Simulation summary

r2SCAN gives NaSr3Si4 [Pmm2] a 300 nm reflectivity contrast between light polarizations of 16 points.